Simulation summary

tetragonal Ba₂Fe₂OS₂F₂ [I4/mmm], neutral v_S defect, 36-atom supercell, referenced to the pure elements
functional: r2SCAN+rVV10
remark: doubtful: it includes the strain energy of another functional's geometry
E_form: 3.49 eV

Cu2CdSnSSe3 [Cm], Bi substituting for Se (site 2 of 2), 1 in 12
functional: AK13
computed largest E_g near the Fermi energy: 0.209 eV
computed energy gap between occupied and unoccupied states: 0.000 eV

(1 0 0) monoclinic Bi₂Se₃ surface [P2₁/m], d_slab = 7.2 Å
functional: DFT-r2SCAN
conduction band minimum below the vacuum level: 4.42 eV

CaTiF₆, (001)-oriented film, ~8 Å thick
functional: TASK
ionization potential (IP): 10.19 eV

(1 1 0) tetragonal CrTaC₂ surface [P4/mmm], d_slab = 10.8 Å
functional: v2-sregTM
electronic DOS in a window of about ±0.2 eV centered on the Fermi energy: 0.525 states/eV per atom
spin polarization ratio near the Fermi energy: 52.99 %
largest atomic spin magnetic moment: 2.345 μ_B

hexagonal Nb₂RuAl₃ [P6₃/mmc]
functional: RPA@r2SCAN
formation energy: -0.48 eV/atom

(1 0 0) tetragonal Sc₂MnGe₂ surface [P4/mbm], d_slab = 13.0 Å
functional: DFT-r2SCAN
remark: not the ground state
computed energy gap: 0.00 eV

SrO₂, (100)-oriented film, thickness ≈ 10 Å, Se substituted for the outermost O
functional: rMS-RPBEl
ionization potential (IP): 5.08 eV

monoclinic Ta₂Pt₃S₂Se₈ [C2/m]
functional: rev-vdW-DF2
formation energy: -0.53 eV/atom

rhombohedral TaSe₂H [R3m], 2D sheet, 3-layer
functional: DFT (LDA)
remark: doubtful
ionization potential (IP): 5.62 eV

(1 0 0) orthorhombic YNiGe₂ surface [Cmcm], d_slab = 6.1 Å
functional: HSE03
remark: doubtful: it includes the strain energy of another functional's geometry
E_surf: 1.41 J/m2

orthorhombic La₂TaN₃O [Immm]
functional: DFT-PBEsol
bulk modulus B: 191 GPa

(1 0 0) monoclinic Cu₈Al₃ surface [C2/m], d_slab = 4.0 Å
functional: DFT-r2SCAN
remark: doubtful
electronic DOS in a window of about ±0.2 eV centered on the Fermi energy: 0.404 states/eV per atom

(1 0 0) monoclinic TaTi₂Si₃ surface [P2/m], d_slab = 11.2 Å
functional: DFT-r2SCAN
E_surf: 1.79 J/m2

Ba4S3O [P-43m]
functional: AM05
transverse sound velocity v_t of the polycrystalline aggregate: 1.107 km/s
θ_D^el: 112.1 K

Ti2Ru3Ga [P-3m1]
functional: DFT-HSE06
electronic DOS in a window of about ±0.4 eV centered on the Fermi energy: 0.409 states/eV per atom

tetragonal MgZr₂Ti [P4/mmm]
functional: DFT-HSE06
electronic DOS in a window of about ±0.4 eV centered on the Fermi energy: 0.653 states/eV per atom

Ca2Al2O5 [Ima2], Ti substituting for Ca, 1 in 8
functional: DFT-PBEsol
total magnetic moment per cell: 2 μ_B
largest atomic spin magnetic moment: 1.370 μ_B

kesterite Cu₂ZnSnSe₄ [I-4], Zr_Sn defect, 1 in every 5 substituted
functional: DFT-r2SCAN
cell parameter a: 5.696 Å
cell length c: 11.39 Å
doped-site bond distance d_avg, averaged over the 4 nearest neighbours: 2.561 Å
change in average atomic volume: -0.012 %

MgAl4O7 [C2/c], neutral Mg vacancy, 48-atom cell
functional: TM
remark: doubtful
total magnetic moment per cell: 0.000 μ_B
largest atomic spin magnetic moment: 0.547 μ_B

(1 0 0) tetragonal CaPt₃P surface [I4mm], d_slab = 6.0 Å
functional: r2SCAN+SOC
E_surf: 1.29 J/m2

(0 0 1) monoclinic NiCu₂Sn₄ surface [C2/m], d_slab = 5.1 Å
functional: BEEF-vdW
computed energy gap: 0.00 eV

triclinic CuV₂F₁₂ [P-1], 2D sheet, 1L nanosheet
functional: rVV10
formation energy: -2.56 eV/atom

orthorhombic PtPd₁₄Bi [Amm2], neutral Pt_Pd defect (site 7 of 7), 32-atom simulation cell
functional: MS-PBEl
electronic DOS in a window of about ±0.4 eV centered on the Fermi energy: 1.447 states/eV per atom

AuAsS4 [P-1], neutral Au-on-S antisite (site 3 of 4), 36-atom cell
functional: HSE06+D3(BJ)
computed energy gap between occupied and unoccupied states: 0.843 eV
total magnetic moment per cell: 1 μ_B
largest atomic spin magnetic moment: 0.224 μ_B

SiGeC2 [Pmn21]
functional: HSE12
hole conductivity effective mass (directional harmonic mean): 0.575 m0

Au2InAl3 [P-4m2]
functional: vdW-DF3-opt2
electronic DOS in a window of about ±0.4 eV centered on the Fermi energy: 0.287 states/eV per atom

(0 0 1) monoclinic wolframite-type CuWO₄ surface [P2/c], d_slab = 10.0 Å
functional: DFT-HSE06
remark: not the ground state
E_surf: 0.87 J/m2

rhombohedral BaSb₂Ga₂O₇ [R32]
functional: SevenNet-0 (machine-learned potential)
formation energy: -1.90 eV/atom

(1 0 0) orthorhombic ZnInNO surface [Pca2₁], d_slab = 14.7 Å
functional: HISS
computed energy gap: 2.02 eV

PbCdSn2Te4 [C2/m], (010) surface, 4.4 Å film
functional: DFT-HSE06
computed energy gap: 1.46 eV

monoclinic PdAuAg₄ [C2/m], neutral v_Ag defect (next to 7 Ag, 2 Au and 3 Pd), 36-atom simulation cell
functional: DFT-PBEsol
electronic DOS in a window of about ±0.4 eV centered on the Fermi energy: 0.286 states/eV per atom